{"formula": "amorphous Si92Zr8 oxynitride with 40% N", "xc": "r²SCAN with HSE06's shift", "remark": "a learned potential made the glass", "theoretical optical gap E_opt from Tauc extrapolation [eV]": 4.00, "index of refraction (n) for 633 nm light": 1.769}
{"formula": "non-crystalline Al2O3/Y2O3-doped SiO2 (10.2 mol% Al2O3 and 10.2 mol% Y2O3)", "xc": "r²SCAN with HSE06's shift", "remark": "a learned potential made the glass", "theoretical optical gap E_opt from Tauc extrapolation [eV]": 6.45, "index of refraction (n) for 633 nm light": 1.587}
{"formula": "non-crystalline Ge28Se43Te29", "xc": "r²SCAN with HSE06's shift", "remark": "a learned potential made the glass; this method failed a lab check: Tauc gap, between like materials", "theoretical optical gap E_opt from Tauc extrapolation [eV]": 1.11}
{"formula": "non-crystalline SnO2-In2O3-Ga2O3-SiO2 (16.2 mol% In2O3, 6 mol% SiO2 and 3.6 mol% Ga2O3, balance SnO2)", "xc": "r²SCAN with HSE06's shift", "remark": "a learned potential made the glass", "theoretical optical gap E_opt from Tauc extrapolation [eV]": 2.30, "index of refraction (n) for 633 nm light": 2.058}
{"formula": "non-crystalline Al0.6Si0.26B0.14OxNy (N/(N+O) = 0.05)", "xc": "r²SCAN with HSE06's shift", "remark": "a learned potential made the glass", "theoretical optical gap E_opt from Tauc extrapolation [eV]": 5.79, "index of refraction (n) for 633 nm light": 1.602}
{"formula": "non-crystalline As12Ge24Te64", "xc": "r²SCAN with HSE06's shift", "remark": "a learned potential made the glass; this method failed a lab check: Tauc gap, between like materials", "theoretical optical gap E_opt from Tauc extrapolation [eV]": 0.594}
{"formula": "non-crystalline As43Se57", "xc": "r²SCAN with HSE06's shift", "remark": "a learned potential made the glass; this method failed a lab check: Tauc gap, between like materials", "theoretical optical gap E_opt from Tauc extrapolation [eV]": 1.54}
{"formula": "non-crystalline SiOxNy (N/(N+O) = 0.18)", "xc": "r²SCAN with HSE06's shift", "remark": "a learned potential made the glass", "theoretical optical gap E_opt from Tauc extrapolation [eV]": 6.03, "index of refraction (n) for 633 nm light": 1.572}